HSE06 gives VGe2 (vanadium germanide) (space group I4/mmm, no. 139) an elastic stiffness c13 of 80.20 GPa, an elastic stiffness c33 of 308.6 GPa, an elastic stiffness c44 of 159.8 GPa, a ν_H of 0.193, a v_L (polycrystal) of 6.428 km/s and a v_t (polycrystal) of 3.966 km/s. PBEsol+D3(BJ) predicts that Ca2MgO3 (calcium magnesium oxide) (space group P-3m1, no. 164) has an elastic stiffness c13 of 71.58 GPa, an elastic stiffness c33 of 262.3 GPa, an elastic stiffness c44 of 99.77 GPa, a ν_H of 0.219, a v_L (polycrystal) of 8.464 km/s and a v_t (polycrystal) of 5.079 km/s. BEEF-vdW gives TlAgSe (thallium silver selenide) (space group P4/nmm, no. 129) an elastic stiffness c13 of 19.48 GPa, an elastic stiffness c33 of 24.07 GPa, an elastic stiffness c44 of 1.21 GPa and a ν_H of 0.407. GGA-PBEsol gives Ag3NO3Se (space group R3c) an elastic stiffness c13 of 40.20 GPa, an elastic stiffness c33 of 58.43 GPa, an elastic stiffness c44 of 8.10 GPa, a ν_H of 0.416, a v_L (polycrystal) of 3.130 km/s and a v_t (polycrystal) of 1.189 km/s. LDA gives GeBi2Sb2Te7 (space group P-3m1, no. 164) an elastic stiffness c13 of 30.26 GPa, an elastic stiffness c33 of 58.97 GPa, an elastic stiffness c44 of 40.64 GPa and a ν_H of 0.228. HSE06 predicts that Fe6GaCd intermetallic (space group P4/mmm, no. 123) (in the Fe6GaIn lattice) (remark: doubtful: it relaxed to a cell whose proportions differ from the given one's by over 8%) has an elastic stiffness c13 of 104.0 GPa, an elastic stiffness c33 of 115.0 GPa, an elastic stiffness c44 of 75.33 GPa, a largest local spin magnetic moment μ_spin of 3.171 μ_B and a ν_H of 0.339. GGA-PBEsol predicts that Mg2SnTe4 (magnesium tin telluride) (space group I-42m, no. 121) has an elastic stiffness c13 of 20.35 GPa, an elastic stiffness c33 of 33.02 GPa, an elastic stiffness c44 of 16.36 GPa, a ν_H of 0.298, a v_L (polycrystal) of 2.642 km/s and a v_t (polycrystal) of 1.417 km/s. r²SCAN predicts that BaPbO2 (space group P4/mmm) has an elastic stiffness c13 of 53.21 GPa, an elastic stiffness c33 of 160.9 GPa, an elastic stiffness c44 of 35.33 GPa, a ν_H of 0.300, a v_L (polycrystal) of 4.164 km/s and a v_t (polycrystal) of 2.224 km/s.